| Compound | Symmetry | Case | Method | Average nearest-neighbor distance [angstrom] | Vertical distance between the film's topmost and bottommost nuclei [angstrom] | Shortest nearest-neighbor distance [angstrom] |
|---|---|---|---|---|---|---|
| ordered ZnS$_{0.5}$Se$_{0.5}$ (10$\bar{1}$0) surface | P6$_{3}$mc, #186 | 10.3 Å film | GGA-PBE | 2.333 | 9.825 | 2.274 |